amorphous 59.2SnO2·21.8Ga2O3·19In2O3 by DFT (r2SCAN) (remark: a learned potential made the glass) => εs 14.2
amorphous 83.3SnO2·12.5ZnO·4.2Al2O3 by DFT (r2SCAN) (remark: a learned potential made the glass) => εs 14.3
amorphous La54Ta24Zr22 oxide by r2SCAN+rVV10 (remark: a learned potential made the glass) => density 6.598 g/cm³, tensile modulus 91.0 GPa, avg. CN of cations 6.65, average bond length 2.322 Å, formation energy per atom (E_form) -3.60 eV atom⁻¹
amorphous 27.7Ta2O5·26.2Y2O3·46.2HfO2 by DFT (r2SCAN) (remark: a learned potential made the glass) => εs 17.6
a-As40Te60 by a learned potential => density 5.465 g/cm³, number density n 30.89 atoms/nm³, mean coordination number ⟨r⟩ 2.59
a-Al0.56Hf0.44O1.405N0.21 by DFT (r2SCAN) (remark: a learned potential made the glass) => εs 15.5
amorphous 44.3HfO2·24.7ZrO2·3.1La2O3·27.8TeO2 by DFT (r2SCAN) (remark: a learned potential made the glass) => εs 18.9
amorphous 74.7SnO2·9.9In2O3·8.8WO3·6.6ZnO by r2SCAN with HSE06's shift (remark: a learned potential made the glass) => calculated Eg (Tauc) 2.70 eV, n at 633 nm 2.086
amorphous 68.1ZnO·23.8SnO2·8.1In2O3 by r2SCAN with HSE06's shift (remark: a learned potential made the glass) => n at 633 nm 2.081
a-Ge24Sb19Te14Se43 by r2SCAN with HSE06's shift (remark: a learned potential made the glass; this method failed a lab check: Tauc gap, between like materials) => calculated Eg (Tauc) 1.08 eV
amorphous 50ZrO2·35TiO2·15BaO by r2SCAN with HSE06's shift (remark: a learned potential made the glass) => calculated Eg (Tauc) 4.39 eV, n at 633 nm 2.149
amorphous 40.8La2O3·59.2SiO2 by DFT (r2SCAN) (remark: a learned potential made the glass) => εs 16.4
amorphous Al58Mg21Ti21 oxide by r2SCAN with HSE06's shift (remark: a learned potential made the glass) => calculated Eg (Tauc) 4.55 eV, n at 633 nm 1.823
amorphous Ta88Sc12 oxide by DFT (r2SCAN) (remark: a learned potential made the glass) => εs 18.0
amorphous 57.6SiO2·37.7MgO·4.7Y2O3 by DFT (r2SCAN) (remark: a learned potential made the glass) => εs 7.69
amorphous Sb30Ge29Te22S19 by r2SCAN with HSE06's shift (remark: a learned potential made the glass; this method failed a lab check: Tauc gap, between like materials) => calculated Eg (Tauc) 0.585 eV